Simulation summary

a Co3 Si1 Y2(0001) slab [R-3m] (no spin) was studied in DFT-PBEsol, where its surface formation energy equals 1.71 J m-2.

The (201) surface of V32N3 [P2/m] was studied in DFT-r2SCAN, where its surface formation energy equals 2.92 J m-2.

a Ca16 Ge15 N32 Ti1(3 0 1) slab [I-4] was studied in DFT-r2SCAN (remark: may be polar), where its surface formation energy equals 1.72 J m-2.

Within r²SCAN+rVV10, a Ga2 S5(2 0 -1) slab [C2/m] is found to have a surface formation energy of 0.15 J m-2.

an As1 Ni1 O3(0001) slab [P-31m] was studied in r²SCAN+U, where its surface formation energy equals 0.71 J m-2.

Within DFT-r2SCAN, a Bi1 O3 Y1(01-12) slab [R3c] is found to have a surface formation energy of 0.77 J m-2.

a Ru4 Sc11(1 0 0) slab [Fm-3m] was studied in DFT-r2SCAN, where its surface formation energy equals 1.56 J m-2.

a kesterite Ag2ZnSiSe4(0 0 1) slab was studied in r²SCAN+rVV10 (remark: may be polar), where its surface formation energy equals 0.63 J m-2.

Within DFT-r2SCAN, a Se3 Zr2(1 3 1) slab [C2/m] is found to have a surface formation energy of 0.55 J m-2.

a Ba1 Ga4 Pd6(10-10) slab [P-6m2] was studied in DFT-r2SCAN, where its surface formation energy equals 1.04 J m-2.

The (321) surface of La3Te4 [I-43d] was studied in DFT-r2SCAN, where its surface formation energy equals 0.53 J m-2.

Within DFT-r2SCAN, an As3 P1 Sn2 Zn2(1 0 -1) slab [C2] is found to have a surface formation energy of 0.80 J m-2.

Within DFT-PBEsol, the (20-21) surface of YbAgGe [P-62m] is found to have a surface formation energy of 1.16 J m-2.

Within r²SCAN+rVV10, a Ga2 S2 Te1(1 0 3) slab [I4_1md] is found to have a surface formation energy of 0.71 J m-2.

Within DFT-r2SCAN, the (210) surface of Ta2NbRe [Fm-3m] is found to have a surface formation energy of 3.14 J m-2.

Within DFT-r2SCAN, a Ni3Sn-type MoRh3(10-10) slab is found to have a surface formation energy of 2.59 J m-2.

an orthorhombic AgInS2(1 0 0) slab was studied in DFT-r2SCAN, where its surface formation energy equals 0.44 J m-2.

Within DFT-r2SCAN, a Ge4 Hf4 Ni1(2 0 -1) slab [C2/m] (no spin) is found to have a surface formation energy of 1.50 J m-2.

an Ag2 Cu1 S4 Sb1(1 1 2) slab [I-42m] was studied in r²SCAN+rVV10, where its surface formation energy equals 0.46 J m-2.

Within r²SCAN+rVV10, a β-NaFeO2-type ZnGeN2(3 2 0) slab (remark: may be polar) is found to have a surface formation energy of 2.24 J m-2.

Within DFT-r2SCAN, a Ga35 Mn1 N36(1 0 0) slab [Cm] is found to have a surface formation energy of 1.78 J m-2.

Within DFT-r2SCAN, a double perovskite La2MgTiO6(1 1 -3) slab (remark: perhaps lowered by a distortion) is found to have a surface formation energy of 1.21 J m-2.

Within r²SCAN+rVV10, the (01-12) surface of KPtSb2 [R3m] is found to have a surface formation energy of 0.65 J m-2.

Within r²SCAN+rVV10, a Bi1 Br4 O4 Sb3(0 0 1) slab [Amm2] is found to have a surface formation energy of 0.16 J m-2.

Within r²SCAN+U+rVV10, the (100) surface of Ti2VO5 [C2/c] is found to have a surface formation energy of 1.53 J m-2.

Within DFT-r2SCAN, a Cu2 La2 Sn1(0 1 0) slab [Cmmm] is found to have a surface formation energy of 1.08 J m-2.

Within DFT-r2SCAN, a Bi12 In3 Mn1 O28(3 0 1) slab [P1] is found to have a surface formation energy of 0.63 J m-2.

Within DFT-r2SCAN, an Al2 C1 Mo3(1 1 0) slab [P4_132] is found to have a surface formation energy of 2.23 J m-2.

Within DFT-PBEsol, a Nb6 Sb1 Ta1(2 1 1) slab [Pm-3] is found to have a surface formation energy of 2.49 J m-2.

a N2 Sc1 Ti1(01-18) slab [R-3m] was studied in DFT-r2SCAN, where its surface formation energy equals 1.40 J m-2.

a Lu1 O3 Y1(10-11) slab [P3m1] was studied in DFT-r2SCAN, where its surface formation energy equals 1.33 J m-2.

The (110) surface of ZrCuAu [I4mm] was studied in DFT-r2SCAN, where its surface formation energy equals 1.33 J m-2.